hybrid DFT (HSE06) predicts that Ba₂VO₄ (P2₁/c) (remark: doubtful) has a theoretical widest band gap in the vicinity of the Fermi level of 2.572 eV.